DFT results

| crystal | symmetry | method | result |
|---|---|---|---|
| CdRuLa4 | F-43m, cubic | r2SCAN | bulk modulus 49 GPa |
| K2NbCl6 | P4/mnc | r2SCAN+rVV10 | crystallographic density D_x 2.69 g/cc |
| NiB4 | Cm, monoclinic | r2SCAN | average Bader volume of Ni 10.3 Å³; average Bader volume of B 6.9 Å³ |
| Cu3Au2Si | Cm | r2SCAN | bulk modulus 139 GPa |
| Rh4FeSi2 | R-3m, rhombohedral | r2SCAN | modulus of elasticity in shear 95.0 GPa; Young modulus 250 GPa; Poisson's ratio (μ) 0.32; crystallographic density D_x 9.11 g/cc; B 227 GPa; universal elastic anisotropy index 0.16 |
| PdRh5 | Cmmm, orthorhombic | r2SCAN | EFG V_zz (Pd) -0.37 ×10²¹ V/m²; EFG asymmetry (Pd) 0.52; Pd quadrupolar coupling constant C_Q (absolute value) 5.96 MHz; highest-frequency Pd NQR line 1.71 MHz |
| AuPdTi3 | I4mm, tetragonal | r2SCAN | EFG V_zz (Pd) -9.82 ×10²¹ V/m²; EFG asymmetry (Pd) 0.01; Pd quadrupolar coupling constant C_Q (absolute value) 157 MHz; highest-frequency Pd NQR line 47.0 MHz |
| V2K5S6 | C2/c, monoclinic | r2SCAN+rVV10 | occupation n_3p per K atom 6.0; centre of gravity of the occupied K 3p states with respect to the top of the valence band -14.54 eV; occupation n_3d per V atom 3.8; centre of gravity of the occupied V 3d states with respect to the top of the valence band -2.78 eV; occupation n_3p per S atom 4.9; centre of gravity of the occupied S 3p states with respect to the top of the valence band -3.25 eV |
| Co7Fe2Y3 | R-3m, rhombohedral | r2SCAN | first-neighbor distance r(Fe–Co) 2.42 angstrom; nearest-neighbour spacing d(Co–Co) 2.47 angstrom; first-neighbor distance r(Y–Co) 2.92 angstrom; first-neighbor distance r(Y–Fe) 2.95 angstrom |
| NiSeO4 (nickel(II) selenate) | Pmn21, orthorhombic | r2SCAN+U | pressure coefficient of the band gap dE_g/dP 13.9 meV/GPa; calculated ∂E_g/∂(ln V) -1.22 eV; calculated volume deformation potential of the minimum direct band gap -1.80 eV; relative change in magnetic moment per unit volumetric strain, (dM/M)/(dV/V) 0.02; B 87.9 GPa |
| PdRhTiMg | F-43m, cubic | r2SCAN | interband contribution to ε_2 at 3 eV 14; interband contribution to ε_2 at 5 eV 7.3 |
| InRh2Y6 | Immm, orthorhombic | r2SCAN | interband contribution to ε_2 at 3 eV 10; interband contribution to ε_2 at 5 eV 6.0 |